First-principles data

compound; space group; method; remark; energy of mixing from K4ThSe4 and Rb4ThSe4 in the C2/m structure [meV/atom]
triclinic Rb3KThSe4; P1; HSE06; -; 1.821
K5Rb3Th2Se8; P1; r2SCAN+SOC; doubtful: it includes the strain energy of another functional's geometry; 3.767